Simulation summary

We ran MACE-MPA-0 (machine-learned potential) on Ta3Nb3Zn4 in Amm2 and found that its VRH shear modulus G is 46.06 GPa, its Young's modulus E in the Hill approximation is 126.1 GPa, its Voigt-Reuss-Hill Poisson ratio ν_VRH is 0.369, its longitudinal sound velocity vl (polycrystalline) is 4.541 km/s, its S-wave velocity of the polycrystalline material is 2.070 km/s and its Debye temperature derived from elastic moduli is 271.6 K. We ran PET-OMAD-S (machine-learned potential) on N4Nb3Ta in P3m1 (remark: without LO-TO splitting) and found that its top zone-centre optical mode is 581 cm-1. When L12 HfIr3 is calculated with PET-OMat-S (machine-learned potential), the longitudinal sound velocity vl (polycrystalline) is 4.883 km/s, the S-wave velocity of the polycrystalline material is 2.790 km/s and the Debye temperature derived from elastic moduli is 369.5 K. We ran SevenNet-0 (machine-learned potential) on Ge2Sc2Te5 in Cm and found that its minimum optical phonon frequency ω_min at the Γ point (imaginary modes negative) is 31.62 cm-1.